a-HfO$_2$ with an OH site density of 6.7 sites/nm², reaction [C6H4N3]* + Hf(NMe2)4 → NMe2* + [C6H4N3]Hf(NMe2)3* (Hf(NMe2)4 = tetrakis(dimethylamido)hafnium) at a full inhibitor layer of benzotriazole (bound by benzotriazole + OH* → C6H4N3* + H2O; 4.2 per nm²), less one molecule per cell,, 1.19 nm² periodic slab, gas held at 10 Pa
functional: transition-state theory on optB88-vdW//r²SCAN+rVV10
remark: not checked against measurements; from a constrained structure, not a true saddle; in the adsorbed product the ligand only bridges to the surface; one patch of a glass that a learned potential made; the product can fall back, so it assumes a further step that takes 1 s; the top is only an upper limit; the top may be a constrained point on the way into the layer; the top of the way in, as none of the reaction's own was located; with estimated vibrations
log10 of the net rate per site in s⁻¹, ignoring competing reactions (150 °C): -10.0
log10 of the net rate per site in s⁻¹, ignoring competing reactions (250 °C): -10.4
log10 of the net rate per site in s⁻¹, ignoring competing reactions (350 °C): -12.0

dimerized Si(100)-(2×1) surface saturated with one H atom per dimer atom, H2O adsorbed on a full inhibitor layer of butylphosphonic acid (bound by BuPO3H2 + H* → PC4H10O3* + H2; 5.1 per nm²), supercell area of 1.18 nm²
functional: transition-state theory on optB88-vdW//r²SCAN+rVV10
remark: r2SCAN+rVV10 missed its lab check on layers' densities and losses
Arrhenius activation energy of molecular desorption (250 °C): 0.34 eV
log10 of the rate constant of molecular desorption in s⁻¹ (150 °C): 12.2
log10 of the rate constant of molecular desorption in s⁻¹ (250 °C): 13.0

a-SiO$_2$ with an OH site density of 4.1 sites/nm², reaction [C4H12NSi]* + Mo(MeCp)(CO)2(NO) → [C4H12NSi]Mo(MeCp)(CO)(NO)* + CO (Mo(MeCp)(CO)2(NO) = dicarbonyl(methylcyclopentadienyl)(nitrosyl)molybdenum) at a full inhibitor layer of bis(dimethylamino)dimethylsilane (bound by SiMe2(NMe2)2 + H* → SiC4H12N* + C2H7N; 2.1 per nm²), 1.45 nm² periodic slab, gas held at 10 Pa
functional: transition-state theory on r²SCAN+rVV10
remark: not checked against measurements; an unconfirmed saddle; one patch of a glass that a learned potential made; the slab has a lower form; with estimated vibrations
log10 of the prefactor of the reaction from the adsorbed state in s⁻¹ (250 °C): 12.8
log10 of the rate constant of the reaction from the adsorbed state in s⁻¹ (250 °C): -5.0

Cu (111), bare, reaction Al(iBu)3 → AlC8H18* + C4H8* + H* (in which further bonds part too; Al(iBu)3 = triisobutylaluminium), 1.48 nm² periodic slab, gas held at 10 Pa
functional: transition-state theory on rev-vdW-DF2//r²SCAN+rVV10
remark: this method missed its lab check on sticking probabilities; a lower path may exist; other bonds change too
log10 of the reverse rate constant in s⁻¹ (250 °C): 1.8

clean (100) surface of TiN, Mo(CO)6 adsorbed on a full inhibitor layer of 1,2,4-triazole (bound by triazole → C2H2N3* + ½ H2; 5.6 per nm²), less one molecule per cell,, supercell area of 1.78 nm²
functional: rev-vdW-DF2//r²SCAN+rVV10
remark: not checked against measurements
molecular adsorption energy (negative if bound): -0.66 eV

W (110), bare, reaction [C4H9S]* + Si2Cl6 → Cl* + [C4H9S]Si(SiCl3)Cl2 at a full inhibitor layer of butanethiol (bound by BuSH → C4H9S* + ½ H2; 6.1 per nm²), 1.48 nm² periodic slab, gas held at 10 Pa
functional: transition-state theory on r²SCAN+rVV10
remark: not checked against measurements; an inhibitor lifts off the surface, over an unknown barrier; from a constrained structure, not a true saddle; the final products' energy is unknown; with estimated vibrations
log10 of the net rate per site in s⁻¹, ignoring competing reactions (250 °C): -32.3
log10 of the net rate per site in s⁻¹, ignoring competing reactions (400 °C): -25.2
log10 of the net rate per site in s⁻¹, ignoring competing reactions (550 °C): -20.7

a-Ta$_2$O$_5$ with an OH site density of 4.7 sites/nm², tricarbonyl(trimethylenemethane)ruthenium adsorbed on a full inhibitor layer of butylphosphonic acid (bound by BuPO3H2 + OH* → PC4H10O3* + H2O; 4.7 per nm²), less one molecule per cell,, 1.27 nm² periodic slab, gas held at 10 Pa
functional: transition-state theory on HSE06-D3(BJ)//r²SCAN+rVV10
remark: not checked against measurements; one patch of a glass that a learned potential made; the reference layer relaxed to a lower form; the slab has a lower form; with estimated vibrations
log10 of the equilibrium fractional coverage by the intact molecule, ignoring reactions (250 °C): -8.2

bare Ru(0001), reaction HfCp2Me2 → C12H15Hf* + H* (by C-H scission; HfCp2Me2 = bis(cyclopentadienyl)dimethylhafnium) at a full inhibitor layer of acetic acid (bound by AcOH → C2H3O2* + ½ H2; 7.6 per nm²), less one molecule per cell,, 1.57 nm² cell
functional: optB88-vdW//r²SCAN+rVV10
remark: not checked against measurements; a higher saddle may lie on the way; from a constrained structure, not a true saddle; the inhibitors move aside, over an unknown barrier
transition-state energy (relative to the separated reactants): 2.55 eV
activation barrier (from the adsorbed state): 3.19 eV
shift of the transition-state energy by the inhibitor (inhibited less uninhibited surface, each at its best site): 3.52 eV

amorphous Al$_2$O$_3$ surface with 7.2 F atoms per nm², reaction Hf(OtBu)4 → Hf(OtBu)3* + OtBu* (Hf(OtBu)4 = tetrakis(tert-butoxo)hafnium), supercell area of 2.22 nm²
functional: r²SCAN+rVV10
remark: this method missed its lab check on barriers; a higher saddle may lie on the way; an unconfirmed saddle; one patch of a glass that a learned potential made; the slab has a lower form
transition-state energy (relative to the separated reactants): -2.56 eV

bare c-TaN(100) (distorted), reaction [C6H6N]* + Ta(NMe2)5 → NMe2* + [C6H6N]Ta(NMe2)4* (Ta(NMe2)5 = pentakis(dimethylamido)tantalum) at a full inhibitor layer of aniline (bound by aniline → C6H6N* + ½ H2; 3.9 per nm²), 1.54 nm² periodic slab, gas held at 10 Pa
functional: transition-state theory on r²SCAN+rVV10
remark: not checked against measurements; from a constrained structure, not a true saddle; its electronic state is in doubt; the ideal slab's distortion is peculiar to this cell; with estimated vibrations
log10 of the prefactor of the reaction from the adsorbed state in s⁻¹ (250 °C): 10.2
log10 of the rate constant of the reaction from the adsorbed state in s⁻¹ (250 °C): -63.3

AlN(0001), with NH2 on three in four of the top Al atoms and NH3 on the rest, carrying the product of Mo(C6H6)2 → Mo(C6H6)* + C6H6, reaction Mo(C6H6)* + H2 → Mo(H2)* + C6H6 (with the co-reactant's H-H bond parted), 1.00 nm² cell
functional: HSE06-D3(BJ)//r²SCAN+rVV10
remark: not checked against measurements; a lower path may exist; from a constrained structure, not a true saddle; its electronic state is in doubt; the polar slab has an unscreened field; the precursor's own reaction is doubtful
activation barrier (from the adsorbed state): 0.96 eV
transition-state energy (relative to the separated reactants): 0.89 eV